First-principles data

Calculations on orthorhombic AgMoO6As in P212121 with r2SCANh yield a magnetization M of 0.0 μB per atom.
With r2SCAN+rVV10, we obtain for trigonal indium selenide bromide in P3m1 a hole effective mass in the heaviest direction of 3.16 m₀, a VB1–VB2 splitting at the VBM of 0.00 eV, a minimum energy separation to the next conduction band for states near the CBM of 3.57 eV, a closest approach in energy of the top valence band to the next lower band around the VBM of 0.00 eV and an avg. intralayer electron eff. mass of 0.18 m₀.
With r2SCAN+rVV10, we obtain for hexagonal Os2B3 in P63/mmc a width of the energy window where the principal components of Re ε differ in sign of 0.00 eV, a C* (CIE L*C*h) of 6, a CIELAB lightness of 68, a red–green coordinate a* of 1, a color coordinate b* of -6 and a plasma energy (minimum over polarisation directions) of 3.73 eV.
With r2SCAN+rVV10, we obtain for stannite copper cadmium tin selenide an enthalpy of formation of -0.4 eV atom⁻¹.
Calculations on trigonal Au7Cu2PtCoO2 in P3m1 with r2SCAN+rVV10 yield a theoretical density of 15.93 g/cm^3, an E_hull (compound itself excluded from the hull) of 40 meV per atom, an E_coh of 4.32 eV atom⁻¹ and a D(E_F) of 0.25 per eV per atom.
With r2SCAN, of the electrons alone, at long wavelengths, we obtain for orthorhombic bismuth selenochloride in Pnma a birefringence of 0.518 and an index of refraction (n) of 2.898.
With r2SCAN+rVV10, we obtain for Li2Si in R-3m a largest principal value of the plasma frequency tensor of 4.81 eV and a plasma frequency anisotropy (ω_p,max − ω_p,min) of 2.35 eV.
With isotropic Eliashberg theory in PBEsol, we obtain for LuBe5 in P6/mmm an isotropic Migdal–Eliashberg critical temperature of 0.3 K.
Calculations on tetragonal AuCs2H in P4/mmm with r2SCAN yield a cell volume per atom of 34 Å^3/atom.
With r2SCAN, we obtain for monoclinic TlKCN2 in Cm a magnetization M of 0.0 μB per atom.
With r2SCAN+D4, we obtain for HgScSBr in Pmmn a theoretical density of 5.24 g/cm^3, an E_hull (compound itself excluded from the hull) of 49 meV per atom and a D(E_F) of 0.26 per eV per atom.
Calculations on monoclinic OsNiSb4 in P21/c with r2SCAN yield a cell volume per atom of 22 Å^3/atom.
With r2SCAN+rVV10, we obtain for orthorhombic LuB3O6 in Ibam (remark: without LO-TO splitting) a top zone-centre optical mode of 1427 cm-1.
With r2SCAN with spin-orbit coupling, we obtain for LiBeSb in Pnma a ΔE_valley (VBM, r2SCAN) of 0.000 meV.
With r2SCAN+rVV10 with independent particles and G0W0's gap, at long wavelengths, we obtain for rhombohedral TiMgCl6 in R-3 an IPA birefringence Δn(0) in the static limit of 0.027 and an independent-particle refractive index in the long-wavelength limit of 2.03.
With r2SCAN+rVV10, we obtain for tetragonal ordered Mg0.5Zn0.5PtSn in I-42d a magnetization M of 0.0 μB per atom.